Computed values

With r²SCAN, we obtain for Rh4Al (1 1 0) (space group #87) (film thickness 8.4 Å) a vacuum work function of 4.77 eV.

With SevenNet-l3i5 (machine-learned potential), we obtain for a Sn-on-C substitution (SnC) (site 3 of 3) in ordered Ge0.75Si0.25C (space group #8) (1/16 substitution) (remark: doubtful: it relaxed to a cell whose proportions differ from the given one's by over 8%) a substitution energy E_sub of 0.57 eV.

With GGA-PBEsol, we obtain for Ca2LaZn2Ga2 (11-20) (space group #166) (film thickness 4.4 Å) a density of states within about 0.2 eV of the Fermi energy of 0.770 states/eV per atom.

With PBEsol+SOC, we obtain for UNi2P2 (space group I4/mmm) a density of states within about 0.2 eV of the Fermi energy of 1.427 states/eV per atom, a largest on-site spin moment of 1.045 μB and a largest absolute orbital contribution to an atom's magnetic moment of 1.082 μB.

Calculations on a neutral Ge-site vacancy (VGe) (site 1 of 3) in Ir5Ge7 (space group #107) (36-atom simulation cell) with vdW-DF-cx yield a density of states within about 0.4 eV of the Fermi energy of 0.366 states/eV per atom.

Calculations on a two-dimensional (2D) nanosheet of Hf2TiTe6 (space group #12) (thickness 1 layer) with r²SCAN (remark: doubtful: it includes the strain energy of another functional's geometry) yield a heat of formation of -0.90 eV/atom.

Calculations on Mg2IrSi2 (1 0 0) (space group #127) (film thickness 12.4 Å) with GGA-PBEsol yield a vacuum work function of 4.17 eV.

Calculations on a Zr-on-Ti substitution (ZrTi) in TiMoGe4 (space group #12) (1/6 substitution) with optB86b-vdW (remark: doubtful: it includes the strain energy of another functional's geometry) yield a substitution energy E_sub of -0.12 eV.

With r²SCAN, we obtain for a neutral native Y interstitial (Y_i) in YW4O12 (space group #139) (34-atom simulation cell) a density of states within about 0.4 eV of the Fermi energy of 0.244 states/eV per atom.

With r²SCAN, we obtain for neutral Pt on the Ga site (PtGa) (5-fold site) in SrPtGa6 (space group #123) (relative to the pure elements, supercell of 32 atoms) a defect formation energy of -1.30 eV.

With PET-OMAD-S (machine-learned potential), we obtain for MgZn2SnSe4 (space group #121) a maximum zone-centre vibrational frequency of the computational cell of 290.3 cm^-1.

With DFT-LDA, we obtain for a neutral S-site vacancy (VS) (next to 1 Al, 1 Cu and 2 Ti) in CuAlTiS4 (space group #74) (relative to the pure elements, supercell of 28 atoms) (remark: doubtful: it includes the strain energy of another functional's geometry) a defect formation energy of 2.91 eV.